[HSE06] Al₂O₃ film on the Ge(001) substrate, O atom (bonded to 1 Ge at 1.84 Å and 2 Al at 1.85 to 1.92 Å; 1.8 Å from the defect's centre; 1.5 Å into the amorphous Al2O3 from the interface) at a Ge dangling bond (backed by three Ge) (charge +1; 0.3 Å into the Ge from the interface) in a stack (remark: one small model of the interface; includes a wider rearrangement of the stack): ground-state IAO charge of O = -0.79 e
[HSE06 on HSE06+D3(BJ) geometries] monolayer WS₂ capped with amorphous HfO₂, O atom (bonded to 3 Hf at 2.02 to 2.20 Å; 2.2 Å from the defect's centre; 4.1 Å into the amorphous HfO2 from the interface) at an O vacancy (charge +2; 3.2 Å into the amorphous HfO2 from the interface) in a stack (remark: one small model of the interface): ground-state IAO charge of O = -0.79 e
[HSE06] SiO₂/GaN structure with polar interfaces, added O atom (bonded to 3 Ga at 1.88 to 1.89 Å; 1.1 Å into the GaN from the interface at the N face (000-1) of GaN) at an N dangling bond (backed by three Ga) with O in place of the N (charge 0; 1.1 Å into the GaN from the interface at the N face (000-1) of GaN) in a stack (remark: one small model of the interface): ground-state IAO charge of O = -0.73 e
[HSE06] a-Al₂O₃/β-Ga₂O₃(2̄01), O atom (bonded to 3 Ga at 1.89 to 1.93 Å; 2.5 Å from the defect's centre; 6.1 Å into the β-Ga2O3 from the other interface) at an O vacancy (charge +2; 6.0 Å into the β-Ga2O3 from the interface) in a stack (remark: one small model of the interface; the glass has partly ordered): ground-state IAO charge of O = -0.75 e